{"compound": "tetragonal Zn2PtO4 (zinc platinum oxide)", "space_group": "P4322, No. 95", "system": "n-type carriers", "method": "r2SCAN with spin–orbit coupling", "Seebeck coefficient at 900 K (doping 1e+18 per cm³) [μV/K]": -720, "Seebeck coefficient at 900 K (doping 1e+19 per cm³) [μV/K]": -521, "Seebeck coefficient at 900 K (doping 1e+20 per cm³) [μV/K]": -325, "Seebeck coefficient at 900 K (doping 1e+21 per cm³) [μV/K]": -141}
{"compound": "monoclinic Ba5SrTe6 (barium strontium telluride)", "space_group": "C2/m, No. 12", "system": "n-type carriers", "method": "HSE06 with spin–orbit coupling", "Seebeck coefficient at 900 K (doping 1e+18 per cm³) [μV/K]": -624, "Seebeck coefficient at 900 K (doping 1e+19 per cm³) [μV/K]": -426, "Seebeck coefficient at 900 K (doping 1e+20 per cm³) [μV/K]": -233, "Seebeck coefficient at 900 K (doping 1e+21 per cm³) [μV/K]": -79}
{"compound": "Ba3LaIrO6", "space_group": "R-3c", "system": "holes", "method": "HSE06 with spin–orbit coupling", "remark": "The holes are so heavy that they may hop rather than move in bands, which the calculation assumes", "Seebeck coefficient at 900 K (doping 1e+18 per cm³) [μV/K]": 788, "Seebeck coefficient at 900 K (doping 1e+19 per cm³) [μV/K]": 589, "Seebeck coefficient at 900 K (doping 1e+20 per cm³) [μV/K]": 390, "Seebeck coefficient at 900 K (doping 1e+21 per cm³) [μV/K]": 186}
{"compound": "Cs2Hg3Sn2S8", "space_group": "P-1", "system": "holes", "method": "HSE06 with spin–orbit coupling", "Seebeck coefficient at 900 K (doping 1e+18 per cm³) [μV/K]": 736, "Seebeck coefficient at 900 K (doping 1e+19 per cm³) [μV/K]": 538, "Seebeck coefficient at 900 K (doping 1e+20 per cm³) [μV/K]": 341, "Seebeck coefficient at 900 K (doping 1e+21 per cm³) [μV/K]": 158}
{"compound": "AgInGeS4", "space_group": "I-4", "system": "electrons", "method": "r2SCAN with spin–orbit coupling", "Seebeck coefficient at 900 K (doping 1e+18 per cm³) [μV/K]": -474, "Seebeck coefficient at 900 K (doping 1e+19 per cm³) [μV/K]": -280, "Seebeck coefficient at 900 K (doping 1e+20 per cm³) [μV/K]": -116}
{"compound": "orthorhombic Ca3MgO4 (calcium magnesium oxide)", "space_group": "Pmmm, No. 47", "system": "n-type carriers", "method": "HSE06 with spin–orbit coupling", "Seebeck coefficient at 900 K (doping 1e+18 per cm³) [μV/K]": -658, "Seebeck coefficient at 900 K (doping 1e+19 per cm³) [μV/K]": -461, "Seebeck coefficient at 900 K (doping 1e+20 per cm³) [μV/K]": -272, "Seebeck coefficient at 900 K (doping 1e+21 per cm³) [μV/K]": -121}
{"compound": "tetragonal AlPSe4", "space_group": "P-42c, No. 112", "system": "hole carriers", "method": "r2SCAN with spin–orbit coupling", "Seebeck coefficient at 900 K (doping 1e+18 per cm³) [μV/K]": 689, "Seebeck coefficient at 900 K (doping 1e+19 per cm³) [μV/K]": 491, "Seebeck coefficient at 900 K (doping 1e+20 per cm³) [μV/K]": 299, "Seebeck coefficient at 900 K (doping 1e+21 per cm³) [μV/K]": 136}
{"compound": "orthorhombic TiSnS3 (titanium tin sulfide)", "space_group": "Pnma, No. 62", "system": "hole carriers", "method": "r2SCAN with spin–orbit coupling", "remark": "The undoped crystal's own electrons and holes change the coefficient by 10 μV/K or more up to 10¹⁹ per cm³ at 600 K and up to 10²⁰ at 900 K, and the second set's often at heavier doping and lower temperature too. Those values hang on the gap, and on giving electrons and holes the same relaxation time. r2SCAN usually makes a gap too narrow. HSE06 gives these bands a gap of 0.82 eV", "Seebeck coefficient at 900 K (doping 1e+18 per cm³) [μV/K]": 55, "Seebeck coefficient at 900 K (doping 1e+19 per cm³) [μV/K]": 102, "Seebeck coefficient at 900 K (doping 1e+20 per cm³) [μV/K]": 204, "Seebeck coefficient at 900 K (doping 1e+21 per cm³) [μV/K]": 76}
{"compound": "monoclinic lithium phosphinate (LiH2PO2)", "space_group": "C2/m, No. 12", "system": "n-type carriers", "method": "r2SCAN with spin–orbit coupling", "Seebeck coefficient at 900 K (doping 1e+18 per cm³) [μV/K]": -731, "Seebeck coefficient at 900 K (doping 1e+19 per cm³) [μV/K]": -533, "Seebeck coefficient at 900 K (doping 1e+20 per cm³) [μV/K]": -336, "Seebeck coefficient at 900 K (doping 1e+21 per cm³) [μV/K]": -154}
{"compound": "Pd3Bi2S2", "space_group": "I213", "system": "electrons", "method": "r2SCAN with spin–orbit coupling", "remark": "The undoped crystal's own electrons and holes change the coefficient by 10 μV/K or more up to 10²¹ per cm³ at 300 K, up to 10²¹ at 600 K and up to 10²¹ at 900 K, and the second set's often at heavier doping and lower temperature too. Those values hang on the overlap, and on giving electrons and holes the same relaxation time. r2SCAN can close a real gap", "Seebeck coefficient at 900 K (doping 1e+18 per cm³) [μV/K]": -5, "Seebeck coefficient at 900 K (doping 1e+19 per cm³) [μV/K]": -5, "Seebeck coefficient at 900 K (doping 1e+20 per cm³) [μV/K]": -5, "Seebeck coefficient at 900 K (doping 1e+21 per cm³) [μV/K]": -7}
{"compound": "chalcopyrite BeSiP2", "system": "n-type carriers", "method": "r2SCAN with spin–orbit coupling", "Seebeck coefficient at 900 K (doping 1e+18 per cm³) [μV/K]": -644, "Seebeck coefficient at 900 K (doping 1e+19 per cm³) [μV/K]": -446, "Seebeck coefficient at 900 K (doping 1e+20 per cm³) [μV/K]": -254, "Seebeck coefficient at 900 K (doping 1e+21 per cm³) [μV/K]": -104}
{"compound": "tetragonal InTe", "space_group": "I4/mcm", "system": "electrons", "method": "r2SCAN with spin–orbit coupling", "remark": "The undoped crystal's own electrons and holes change the coefficient by 10 μV/K or more up to 10¹⁹ per cm³ at 300 K, up to 10²⁰ at 600 K and up to 10²⁰ at 900 K, and the second set's often at heavier doping and lower temperature too. Those values hang on the overlap, and on giving electrons and holes the same relaxation time. r2SCAN can close a real gap. HSE06 gives these bands a gap of 0.15 eV", "Seebeck coefficient at 900 K (doping 1e+18 per cm³) [μV/K]": -72, "Seebeck coefficient at 900 K (doping 1e+19 per cm³) [μV/K]": -84, "Seebeck coefficient at 900 K (doping 1e+20 per cm³) [μV/K]": -147, "Seebeck coefficient at 900 K (doping 1e+21 per cm³) [μV/K]": -93}
{"compound": "cubic intermetallic Ru2VGa", "space_group": "Fm-3m, No. 225", "system": "hole carriers", "method": "HSE06 with spin–orbit coupling", "Seebeck coefficient at 900 K (doping 1e+18 per cm³) [μV/K]": 16, "Seebeck coefficient at 900 K (doping 1e+19 per cm³) [μV/K]": 26, "Seebeck coefficient at 900 K (doping 1e+20 per cm³) [μV/K]": 97, "Seebeck coefficient at 900 K (doping 1e+21 per cm³) [μV/K]": 72}
{"compound": "MgHgSe2", "space_group": "Pmn21", "system": "holes", "method": "r2SCAN with spin–orbit coupling", "remark": "The undoped crystal's own electrons and holes change the coefficient by 10 μV/K or more up to 10¹⁸ per cm³ at 900 K, and the second set's often at heavier doping and lower temperature too. Those values hang on the gap, and on giving electrons and holes the same relaxation time. r2SCAN usually makes a gap too narrow. HSE06 gives these bands a gap of 1.31 eV", "Seebeck coefficient at 900 K (doping 1e+18 per cm³) [μV/K]": 529, "Seebeck coefficient at 900 K (doping 1e+19 per cm³) [μV/K]": 440, "Seebeck coefficient at 900 K (doping 1e+20 per cm³) [μV/K]": 247, "Seebeck coefficient at 900 K (doping 1e+21 per cm³) [μV/K]": 99}
{"compound": "tetragonal ZnBeSe2 (zinc beryllium selenide)", "space_group": "P-4m2, No. 115", "system": "n-type carriers", "method": "r2SCAN with spin–orbit coupling", "Seebeck coefficient at 900 K (doping 1e+18 per cm³) [μV/K]": -620, "Seebeck coefficient at 900 K (doping 1e+19 per cm³) [μV/K]": -425, "Seebeck coefficient at 900 K (doping 1e+20 per cm³) [μV/K]": -250, "Seebeck coefficient at 900 K (doping 1e+21 per cm³) [μV/K]": -120}
{"compound": "tetragonal NdZnAsO", "space_group": "P4/nmm, No. 129", "system": "hole carriers", "method": "r2SCAN with spin–orbit coupling", "remark": "The undoped crystal's own electrons and holes change the coefficient by 10 μV/K or more up to 10¹⁸ per cm³ at 900 K, and the second set's often at heavier doping and lower temperature too. Those values hang on the gap, and on giving electrons and holes the same relaxation time. r2SCAN usually makes a gap too narrow. In the DFT code and without spin-orbit coupling, HSE06 gives these bands a gap of 1.61 eV", "Seebeck coefficient at 900 K (doping 1e+18 per cm³) [μV/K]": 665, "Seebeck coefficient at 900 K (doping 1e+19 per cm³) [μV/K]": 482, "Seebeck coefficient at 900 K (doping 1e+20 per cm³) [μV/K]": 290, "Seebeck coefficient at 900 K (doping 1e+21 per cm³) [μV/K]": 116}